First-principles data

r²SCAN gives Mg₅In₅Ga₂ [C2/m, monoclinic] a mean Mg Bader volume of 8.3 Å³, a mean In Bader volume of 33.9 Å³ and a mean Ga Bader volume of 26.7 Å³.
r²SCAN predicts that Y2MnIr3Ge4 [P-4m2] has a mean Y Bader volume of 15.3 Å³, a mean Mn Bader volume of 13.1 Å³, a mean Ir Bader volume of 23.6 Å³ and a mean Ge Bader volume of 16.1 Å³.
r²SCAN gives AcPaNi₂Si₂ [P3̄m1, trigonal] a mean Ac Bader volume of 25.6 Å³, a mean Pa Bader volume of 19.9 Å³, a mean Ni Bader volume of 16.3 Å³ and a mean Si Bader volume of 20.3 Å³.
r²SCAN gives NbFeRuPt [Pmmm, orthorhombic] a mean Nb Bader volume of 12.3 Å³, a mean Fe Bader volume of 11.0 Å³, a mean Ru Bader volume of 16.1 Å³ and a mean Pt Bader volume of 18.9 Å³.
r²SCAN predicts that Nb₄Pt₅Ge₅ [I4̄, tetragonal] has a mean Nb Bader volume of 14.1 Å³, a mean Pt Bader volume of 24.2 Å³ and a mean Ge Bader volume of 18.6 Å³.
r²SCAN gives MgGa5O8 [F-43m] a mean Mg Bader volume of 5.3 Å³, a mean Ga Bader volume of 8.2 Å³ and a mean O Bader volume of 12.9 Å³.
r2SCAN+rVV10 predicts that Ce₂AgBr₈ [C2/m, monoclinic] has a mean Ag Bader volume of 20.1 Å³, a mean Ce Bader volume of 19.8 Å³ and a mean Br Bader volume of 33.4 Å³.
r²SCAN predicts that SrY₂In₂ [P4/mbm, tetragonal] has a mean Sr Bader volume of 23.6 Å³, a mean Y Bader volume of 22.7 Å³ and a mean In Bader volume of 42.9 Å³.
r²SCAN predicts that Sr₃NiIn₃Ge₂ [P6̄2m, hexagonal] has a mean Sr Bader volume of 19.3 Å³, a mean Ni Bader volume of 21.3 Å³, a mean In Bader volume of 27.2 Å³ and a mean Ge Bader volume of 32.1 Å³.
r²SCAN predicts that Pt₄Cu₃ [R3, rhombohedral] has a mean Pt Bader volume of 16.3 Å³ and a mean Cu Bader volume of 10.5 Å³.
r²SCAN predicts that Sc₄C₂Sb [Cmcm, orthorhombic] has a mean Sc Bader volume of 11.5 Å³, a mean C Bader volume of 19.3 Å³ and a mean Sb Bader volume of 35.4 Å³.
r²SCAN predicts that Sr₂Pd₃Ge₅ [Ibam, orthorhombic] has a mean Sr Bader volume of 18.1 Å³, a mean Pd Bader volume of 21.2 Å³ and a mean Ge Bader volume of 19.8 Å³.
r²SCAN predicts that PdCu4Au3 [Pmma] has a mean Pd Bader volume of 15.8 Å³, a mean Cu Bader volume of 10.9 Å³ and a mean Au Bader volume of 17.9 Å³.
r²SCAN predicts that Cs₂KZn₂F₇ [I4/mmm, tetragonal] has a mean Cs Bader volume of 32.3 Å³, a mean K Bader volume of 17.9 Å³, a mean Zn Bader volume of 8.6 Å³ and a mean F Bader volume of 13.9 Å³.
r2SCAN+rVV10 predicts that RbAgBaI₄ [P2₁/m, monoclinic] has a mean Rb Bader volume of 30.7 Å³, a mean Ag Bader volume of 23.9 Å³, a mean Ba Bader volume of 29.4 Å³ and a mean I Bader volume of 52.0 Å³.
r2SCAN+U gives KNaUBr₆ [P3̄1c, trigonal] a mean K Bader volume of 23.2 Å³, a mean Na Bader volume of 9.8 Å³, a mean U Bader volume of 20.3 Å³ and a mean Br Bader volume of 45.0 Å³.
r²SCAN predicts that ScZnGaAl [Pmmm] has a mean Sc Bader volume of 11.2 Å³, a mean Zn Bader volume of 17.9 Å³, a mean Ga Bader volume of 20.9 Å³ and a mean Al Bader volume of 16.3 Å³.
r²SCAN gives Mg₃MoO₆ [R3̄, rhombohedral] a mean Mg Bader volume of 4.8 Å³, a mean Mo Bader volume of 8.2 Å³ and a mean O Bader volume of 14.3 Å³.
r²SCAN gives Y₄Co₂In₅ [P2/m, monoclinic] a mean Y Bader volume of 16.8 Å³, a mean Co Bader volume of 20.6 Å³ and a mean In Bader volume of 30.2 Å³.
r²SCAN gives NiCuP [F4̄3m, cubic] a mean Ni Bader volume of 11.5 Å³, a mean Cu Bader volume of 11.1 Å³ and a mean P Bader volume of 14.9 Å³.
r²SCAN gives La5Pd5Zn2 [C2/m] a mean La Bader volume of 23.4 Å³, a mean Pd Bader volume of 27.2 Å³ and a mean Zn Bader volume of 18.6 Å³.
r²SCAN predicts that Ca₄ZnAl₃ [Pmm2, orthorhombic] has a mean Ca Bader volume of 16.6 Å³, a mean Zn Bader volume of 37.0 Å³ and a mean Al Bader volume of 37.7 Å³.
r²SCAN predicts that Cs₂RbAg₂F₇ [I4/mmm, tetragonal] has a mean Cs Bader volume of 34.3 Å³, a mean Rb Bader volume of 24.3 Å³, a mean Ag Bader volume of 14.2 Å³ and a mean F Bader volume of 14.7 Å³.
r2SCAN+U gives RaCeBr₄ [C2/c, monoclinic] a mean Ra Bader volume of 32.0 Å³, a mean Ce Bader volume of 22.9 Å³ and a mean Br Bader volume of 38.3 Å³.